| compound | space group | method | result |
|---|---|---|---|
| CuNbZr | P4/nmm, #129 | r2SCAN meta-GGA | electron occupation of the 4d subshell per zirconium atom 3.1; barycentre of the filled part of the Zr 4d band referenced to the Fermi energy -1.90 eV; electron occupation of the 4d subshell per niobium atom 4.3; barycentre of the filled part of the Nb 4d band referenced to the Fermi energy -1.61 eV; electron occupation of the 3d subshell per copper atom 9.7; barycentre of the filled part of the Cu 3d band referenced to the Fermi energy -3.33 eV |
| As2FeO8Sr | C2/m, #12 | r²SCAN+U | DOS effective mass md* of the conduction band 11 m_e; conduction band effective density of states Nc at 300 K 9.4e+20 per cm³; gap to the next-higher conduction band in the same spin channel 1.52 eV; effective hole mass 3.8 m_e; m*_DOS,h 6.3 m_e; valence-band effective DOS at 300 K 4e+20 per cm³ |
| Co6IrPt | P-6m2, #187 | r2SCAN meta-GGA | m(Ir) 0.74 Bohr magnetons; m(Pt) 0.42 Bohr magnetons |
| SrGe(PO4)2 | C2/c | GW (G0W0 from r²SCAN) | calculated energy band gap 8.0 eV |
| Cl5NaNp | C2/c, #15 | r²SCAN+rVV10 | hole effective mass at 20° from the normal to the bc plane 9.5 m_e; b-axis hole mass mh,b 13 m_e |
| Co2SnY5 | I4/mcm, #140 | r2SCAN meta-GGA | Y 4d contribution to N(EF) in states per eV per Y atom 0.49; Co 3d contribution to N(EF) in states per eV per Co atom 0.20; Sn 5s contribution to N(EF) in states per eV per Sn atom 0.009; Sn 5p contribution to N(EF) in states per eV per Sn atom 0.23 |
| As2O2TiY2Zn | P-4m2, #115 | r2SCAN meta-GGA | electronic DOS at the Fermi energy 0.38 per eV per atom |
| Al2BCa2MnO16Si4 | P-1, #2 | r²SCAN+U | DOS effective mass md* of the conduction band 19 m_e; conduction band effective density of states Nc at 300 K 2e+21 per cm³; gap to the next-higher conduction band in the same spin channel 0.00 eV; m*_DOS,h 21 m_e; valence-band effective DOS at 300 K 2.4e+21 per cm³; E(VB) − E(VB−1) in the spin channel of the valence-band maximum 0.00 eV |
| Rb2Li2PbO4 | C2/m | r2SCAN meta-GGA | splitting of the top two valence bands 0.11 eV |
| Mn3O8Pt | R-3m, #166 | r²SCAN+U+rVV10 | ΔEf -1.5 eV/atom |
| HfMoTi2 | Immm, #71 | r2SCAN meta-GGA | shear modulus of elasticity 59.2 GPa; modulus of elasticity in tension 154 GPa; Poisson ratio 0.30; crystal density 8.57 g cm⁻³; hydrostatic bulk modulus 131 GPa; universal anisotropy index A^U 0.05 |
| Cd3MgO12Se4 | P-1, #2 | HSE06 hybrid DFT | calculated direct band gap 5.38 eV; calculated SOC-corrected band gap 5.33 eV |
| As2Li3Rb3 | R-3m, #166 | r²SCAN with spin–orbit coupling | SOC-induced valence-band spin splitting 0.00 meV; linear spin-splitting coefficient for holes 0.00 eV Å; SOC-induced conduction-band spin splitting 0.00 meV; k-linear conduction-band spin-splitting coefficient 0.00 eV Å |
| Cu2F8Ni | P21/c, #14 | r²SCAN+U | DOS effective mass md* of the conduction band 3.8 m_e; conduction band effective density of states Nc at 300 K 1.9e+20 per cm³; gap to the next-higher conduction band in the same spin channel 0.01 eV; effective hole mass 4.7 m_e; m*_DOS,h 7.1 m_e; valence-band effective DOS at 300 K 4.8e+20 per cm³ |
| AgScTe2 | R3m, #160 | HSE06 hybrid DFT | calculated direct band gap 1.81 eV; calculated SOC-corrected band gap 0.62 eV; calculated smallest same-k valence-to-conduction gap with SOC 1.49 eV |
| F4LiZn | P21/c, #14 | r2SCAN meta-GGA | volume per atom 11 Å^3/atom |